DFT results

Calculations on a C atom (in C12H14Hf; bonded to 3 H and C; 2.4 Å above the adsorbate-free surface's top heavy atom) of the adsorbed product of the step O-H* + O-Hf(MeCp)2(OMe)* → (O)2Hf(MeCp)2* + MeOH (earlier: Hf(MeCp)2Me(OMe) binds at O-H and loses Me as CH4) on hydroxylated m-HfO2(-111) with terminal and bridging OH coverages of 2.3 and 2.3 nm⁻² (coverage 0.76 per nm²) with HSE06 ΔSCF on r2SCAN+rVV10 geometries (remark: its lab check passed, but had no case like this; the product may have lower forms) yield a binding energy Eb of the carbon 1s level with respect to the vacuum level of the surface without adsorbates (calibrated to one measured line) of 290.20 eV.
With DD-RSH-CAM, we obtain for Cr on Ge's site in diamond-cubic Ge in Fd-3m (remark: a charge may not be stable; a further charge may be stable; this method missed its lab check) a minimum stable charge state of -2 e.
With harmonic transition-state theory on r2SCAN+rVV10//rev-vdW-DF2, we obtain for surface decomposition of SiFN(CH3)2* to SiN(CH3)2* + F* on the Si termination of tetragonal-phase MoSi2(112) (remark: the same calculation in rev-vdW-DF2 missed its lab check on barriers; the surface itself rearranges) a log10 k_fwd (s⁻¹) at 200 °C of 2.3, a log10 k_fwd (s⁻¹) at 300 °C of 4.4 and a log10 k_fwd (s⁻¹) at 400 °C of 5.8.
With scalar-relativistic PBE0, we obtain for an isolated pair of neutral Xe and Os atoms (lowest electronic state found, relative to the separate atoms) (remark: not checked against measurements) an interatomic potential at 0.9 Å of 515.8 eV, an interatomic potential at 1 Å of 328.8 eV and an interatomic potential at 1.1 Å of 212.7 eV.
Calculations on the gas-phase ion-pair formation e⁻ + GaCl2(OMe) → GaCl2⁻ + OCH3⁺ (rearranged) + e⁻ with ωB97M-V//ωB97X-D3(BJ) (remark: not checked against measurements) yield a thermochemical threshold at 0 K of 7.63 eV.
With rev-vdW-DF2 on r2SCAN+rVV10 geometries, we obtain for the reaction Si-N + H2O → Si-OH + H-N of one molecule with one Si-N bond in a-SiBCN (8 at.% H, Si28B24N54C8H10 supercell) (at one 1.72 Å bond picked as typical, with the attacked Si bonded to 3 N and 1 C, and the leaving N to 1 B and 2 Si at angles of 108° and 117° to the bond) (remark: not checked against measurements; the glass is a bond-switching model; other bonds change too; this glass's gap and easiest reactions may be those of defects) a reactant complex energy with respect to the isolated molecule and the empty glass of 1.76 eV.
Calculations on the titanium interstitial (Ti_i) in zinc-blende BP in F-43m (with the pure elements as reservoirs) with rev-vdW-DF2 with HSE06 band edges (remark: a lower state may be missing; not checked against measurements) yield a ΔHf (EF = E_VBM + Eg/2) of 4.38 eV and a lowest-formation-energy charge state at midgap of 1 e.
With harmonic transition-state theory on RPBE//rev-vdW-DF2, we obtain for PH(ads) → H(ads) + P(ads) on RuSi(110) (CsCl type, Ru/Si termination) a log10 k_fwd (s⁻¹) at 200 °C of 12.9, a log10 k_fwd (s⁻¹) at 300 °C of 13.0, a log10 k_fwd (s⁻¹) at 400 °C of 13.0 and a log₁₀(k_−1/s⁻¹), reverse step, per site with θ = 1 for each reacting adsorbate, T = 300 °C of 11.9.
With HSE06 on r2SCAN geometries, we obtain for an In atom (neighbours O at 2.10, 2.11, 2.11, 2.20 and 2.35 Å; nearest metal In at 3.08 Å; 2.36 Å from the defect) at an O vacancy (charge +1; the missing O was bonded to 1 In, 1 Ga and 2 Zn; nearest metals Ga at 1.7 Å, Zn at 2.3 Å, In at 2.4 Å, Zn at 2.5 Å and Zn at 3.3 Å) in amorphous multicomponent oxide with In, Ga and Zn cations in a mole ratio of 4:1:1 (remark: not checked against measurements; a learned potential made the glass; it may ionize in a larger cell; this method's Ga and In couplings were 30 to 70% too small in two measured radicals; the isotropic part lacks core polarization; this form is never the stable one in HSE06) a ¹¹⁵In isotropic hyperfine coupling constant of 433 MHz, an A_min(¹¹⁵In) (hyperfine principal value of smallest magnitude) of 407 MHz, a middle eigenvalue of the In-115 hyperfine matrix (ordered by magnitude) of 408 MHz and a ¹¹⁵In hyperfine coupling tensor principal component (largest in magnitude) of 485 MHz.
With ωB97M(2)//ωB97M-V, we obtain for the gas-phase reaction RuCpEt(CO)2 + NH3 → RuEt(NH2)(CO)2 + CpH (remark: not checked against measurements; the saddle lies below the separated products; the barrier from the reactants' complex may be much higher) a ΔH‡ (298 K), one step, relative to separated reactants of 179.8 kJ/mol.
With PBE0-D3(BJ)/SMD//B3LYP-D4, we obtain for the aqueous cleavage of the P-O bond of [P(O)(OH)2-OP(O)2(OH)]⁻ by water (3 further explicit waters, in pure water, direct path with no adduct) (remark: this method missed its lab check; the change with temperature is unreliable) a log10 of the per-bond transition state theory rate in s⁻¹ at 80 °C in pure H2O of -5.4 and a log10 of the per-bond transition state theory rate in s⁻¹ at 160 °C in pure H2O of -1.9.
Calculations on β-Ga2O3 (C2/m) with substitutional Ta_Ga at a concentration of 3.2×10²¹ cm⁻³ (8.33% of Ga sites) (periodic array of neutral dopants, site beside 6 O, at the undoped r2SCAN lattice, no spin-orbit coupling) with LAK on r2SCAN geometries (remark: not checked against measurements; dopant states pin the Fermi level, so the carrier count is an estimate) yield a mean energy of the second-lowest majority-spin Ta d level in the conduction band (above the valence band edge) of 5.10 eV, a bottom of the second-lowest majority-spin Ta d level in the conduction band (above the valence band edge) of 4.72 eV, a top of the second-lowest majority-spin Ta d level in the conduction band (above the valence band edge) of 5.48 eV, a filling of the second-lowest majority-spin Ta d level in the conduction band of 23 % and a share on Ta of the second-lowest majority-spin Ta d level in the conduction band of 70 %.